Computed values

## interstitial O2 in an amorphous In–Ga–Zn oxide with atomic ratio In:Ga:Zn = 1:4:1, relative to O2 in the gas phase, for E_F at the conduction band minimum
r2SCAN results
remark: a learned potential made the glass; not checked against measurements, and a related check on crystals missed; without dispersion
site-to-site standard deviation of the formation energy E_f in the 0 charge state (sites beside voids): 0.34 eV
site-to-site standard deviation of the formation energy E_f in the -1 charge state (sites beside voids): 0.31 eV
site-to-site standard deviation of the formation energy E_f in the -2 charge state (sites beside voids): 0.23 eV

## Ru (Fm-3m), constant hydrostatic P = 4 GPa, tension ∥ [100], other σ_ij relaxed, σ and ε referenced to the state under P alone
r2SCAN results
lateral strain normal to both the tensile axis and [010] at 1% elongation: -0.3 %
lateral strain normal to both the tensile axis and [010] at 2.5% elongation: -0.8 %
lateral strain normal to both the tensile axis and [010] at 5% elongation: -1.5 %